Simulation summary

amorphous In-Zn-O with In:Zn = 1:2, Zn atom (bonded to 4 O; 3.04 Å from the defect) at an O vacancy holding two H (charge 0; as two H on metals; the missing O was bonded to 2 In and 2 Zn; nearest metals Zn at 1.9 Å, In at 2.4 Å, Zn at 2.6 Å, In at 2.8 Å and Zn at 3.0 Å) by DFT-r2SCAN (remark: not checked against measurements; a learned potential made the glass; with the core hole its sign may differ) => initial-state Zn 1s binding-energy shift (relative to its element's mean in the defect-free film) 0.00 eV, initial-state Zn 1s binding-energy shift (relative to the same atom without the defect) -0.16 eV
clean Cu(100), B atom (bonded to 3 Cl, and to 2 Cu of the surface) of intact adsorbed BCl3, coverage 0.99 per nm² by r²SCAN ΔSCF on r²SCAN+rVV10 geometries (remark: its lab check passed, but had no case like this) => core-level B 1s binding energy (from the Fermi level, calibrated to one measured line) 191.25 eV
N dangling bond backed by three Ga, with the N replaced by S, near the SiO2/polar Al0.25Ga0.75N interfaces, 1.1 Å into the Al0.25Ga0.75N from interface 2, the N face, (000-1), of Al0.25Ga0.75N against SiO2 by DFT-HSE06 (remark: one site in one model; shallow levels aren't counted; the defect moves or rebonds away from this site) => stable charge with the Fermi level at the VBM of Al0.25Ga0.75N 2 e, stable charge with the Fermi level at the CBM of Al0.25Ga0.75N 0.00 e
amorphous Ga2O3, O atom (neighbours Ga at 1.85 Å (which has 4 O), Ga at 1.85 Å (5 O), Ga at 2.06 Å (4 O); 2.12 Å from the defect) at an O vacancy holding two H (charge 0; as two H on metals; the missing O was bonded to 3 Ga; nearest metals Ga at 1.6 Å, Ga at 2.0 Å, Ga at 2.1 Å, Ga at 3.0 Å and Ga at 3.6 Å) by LAK ΔSCF on r²SCAN geometries (remark: not checked against measurements; a learned potential made the glass) => core-level O 1s binding-energy shift (relative to its element's mean in the defect-free film) -0.23 eV